Computed values

When brownmillerite Sr2In2O5 [Ima2] is calculated with r2SCAN+rVV10, the shear modulus is 46 GPa and the Young's modulus is 122 GPa.

We ran r2SCAN on thallium antimonide (TlSb) [C2/m] and found that its shear modulus is 9 GPa and its Young's modulus is 24 GPa.

We ran r2SCAN on Re3Fe [P63/mmc] and found that its formation energy is 0.07 eV per atom.

We ran r2SCAN on PtGeS [Pca21] and found that its mean linear thermal expansion at 300 K in the full quasi-harmonic approximation by r2SCAN is 7.5 10⁻⁶/K and its share of the positive part of the expansion at 300 K that modes with a negative Grüneisen parameter cancel, by r2SCAN is 0.00 %.